Computed values

elemental silicon-I, Ge(Si)-Te(Si), charge +1, spin 1/2, about C3v symmetry, nucleus: Te with 3 Si at 2.63 to 2.64 Å and 1 Ge at 2.73 Å, part of the defect, 2.73 Å from the atom with the most spin; PBEsol on HSE06 geometries (remark: probably depends on the cell's size; sensitive to the k-mesh; the isotropic part lacks core polarization; in a test radical the isotropic part was over 25% off the all-electron value); isotropic ¹²⁵Te hyperfine coupling a -2780 MHz; anisotropic ¹²⁵Te hyperfine constant b (A∥ = a + 2b) 0.54 MHz